Calculated properties

Calculations on single palladium atom on free-standing graphene with a triple vacancy (relaxed adsorption geometry) with r²SCAN+rVV10 yield a Bader charge of Pd of 0.56 e, a Hirshfeld moment of Pd of 0.00 μB, a net spin moment of 0 μB and a shortest Pd-C distance of 2.00 Å.

With r²SCAN+rVV10, we obtain for single Pd atom on freestanding monolayer 1H-MoTe2 with a V_Mo defect (relaxed adsorption geometry) a Bader charge of Pd of -0.19 e, a Hirshfeld moment of Pd of 0.00 μB, a net spin moment of 2 μB and a shortest Pd-Te distance of 2.50 Å.

Calculations on single Pd atom on suspended single-layer 1T-HfSe2 with one V_Se in the top face (as adsorbed, incident from above) with r²SCAN+rVV10 yield a Bader charge of Pd of -0.84 e, a Hirshfeld moment of Pd of 0.00 μB, a net spin moment of 0 μB and a shortest Pd-Hf distance of 2.65 Å.

With r²SCAN, we obtain for Pd at an Ta site in a-Ta4N5 (averaged over sites) (remark: a learned potential made the glass) a Bader charge of Pd of -0.07 e, a Bader volume of Pd of 18.1 Å³, a magnetic moment of Pd of 0.0 μB and a distance from Pd to its nearest atom of 2.10 Å.

Calculations on a surface Pd atom (bonded to 9 Pd, and to Cl of the adsorbate; level with the adsorbate-free surface's top heavy atom; one of 3 alike) beside the adsorbed product of the step MoO2Cl2 → MoO2Cl* + Cl* on clean (111) surface of palladium (at a coverage of 0.95/nm²) with r²SCAN on r²SCAN+rVV10 geometries (remark: the product may have lower forms) yield a Bader charge of Pd (ground state) of 0.09 e and a Bader charge of Pd (with the core hole, counting its charge) of 0.26 e.

Calculations on single Pd atom on suspended single-layer 1T-PtS2 with one V_S in the top face (adsorption geometry, approach from the underside) with r²SCAN+rVV10 yield a Bader charge of Pd of 0.30 e, a Hirshfeld moment of Pd of 0.00 μB, a net spin moment of 0 μB, a shortest Pd-S distance of 2.19 Å and a shortest Pd-Pt distance of 2.63 Å.

Calculations on one Pd atom on free-standing monolayer 1H-MoS2 with a 21.8° tilt boundary of pentagons and heptagons, with S-S bonds (where it lands) with r²SCAN+rVV10 yield a Bader charge of Pd of 0.13 e, a shortest Pd-S distance of 2.25 Å and a shortest Pd-Mo distance of 2.68 Å.

With r²SCAN, we obtain for Pd at an Ta site in a-Ta2N (averaged over sites) (remark: a learned potential made the glass) a Bader charge of Pd of -0.51 e, a Bader volume of Pd of 17.6 Å³, a magnetic moment of Pd of 0.0 μB and a distance from Pd to its nearest atom of 2.19 Å.

With r²SCAN, we obtain for Pd_i in TiN (Fm-3m) a Bader charge of Pd of 0.06 e, a magnetic moment of Pd of 0.0 μB, a relaxation volume of 26.1 Å³, a shortest Pd-N distance of 2.07 Å and a shortest Pd-Ti distance of 2.25 Å.

With r²SCAN, we obtain for Pd on Ti's site in amorphous TiN (mean over sites) (remark: a learned potential made the glass) a Bader charge of Pd of -0.01 e, a Bader volume of Pd of 17.6 Å³, a magnetic moment of Pd of 0.0 μB and a distance from Pd to its nearest atom of 2.08 Å.

With r²SCAN+rVV10, we obtain for single Pd atom on suspended h-BN monolayer containing one Stone-Wales (5-7-7-5) defect (as adsorbed, incident from above) (remark: the atom heals the defect) a Bader charge of Pd of 0.09 e, a Hirshfeld moment of Pd of 0.00 μB, a net spin moment of 0 μB, a shortest Pd-N distance of 2.25 Å and a shortest Pd-B distance of 2.31 Å.

Calculations on interstitially incorporated Pd in amorphous TaN (atom relaxed after insertion at the largest voids, unweighted mean over sites) with r²SCAN (remark: a learned potential made the glass) yield a Bader charge of Pd (at rest) of -0.57 e, a Bader volume of Pd (at rest) of 18.6 Å³, a magnetic moment of Pd (at rest) of 0.0 μB and a distance from Pd to its nearest atom (at rest) of 2.35 Å.